r²SCAN+rVV10 run on La8AsTe4S3 (R-3m) finished: average QTAIM atomic volume of La = 23.9 Å3, average QTAIM atomic volume of As = 34.0 Å3, average QTAIM atomic volume of Te = 41.6 Å3, average QTAIM atomic volume of S = 29.0 Å3
r²SCAN run on monoclinic Pd₄PtCu (P2/m) finished: Pd 4d PDOS at E_F (states/eV/Pd atom) = 1.27, Pt 5d PDOS at E_F (states/eV/Pt atom) = 1.33, Cu 3d PDOS at E_F (states/eV/Cu atom) = 0.30
HSE run on orthorhombic Sr₂PdO₃ (Immm) finished: theoretical band gap = 2.04 eV
r²SCAN run on tetragonal La₂NiCu₃Sn₄ (P-4m2) finished: hyperbolic bandwidth = 0.00 eV, absorptive part ε_2 of the interband dielectric function averaged from 800 to 2500 nm = 27
r²SCAN run on cubic Sr₄MgRh₃O₁₂ (Im-3m) finished: interband contribution to ε_2 at 3 eV = 3.1, interband contribution to ε_2 at 5 eV = 4.4
r²SCAN+rVV10 run on trigonal Cs₃AtCl₂ (P-3m1) finished: ΔE_hull = 51 meV per atom, calculated density = 4.02 g/cm³, E_form (SOC) = -2.011 eV atom⁻¹
r²SCAN run on ScCoGa4 (Cmcm) finished: shear modulus of elasticity = 47.3 GPa, modulus of elasticity in tension = 124 GPa, transverse contraction ratio = 0.31, calculated density = 6.76 g/cm³, bulk modulus B = 106 GPa, universal elastic anisotropy (A_U) = 0.55
r²SCAN run on Y4Sc2Zn3C3 (C2/c) finished: formation energy per atom = -0.40 eV atom⁻¹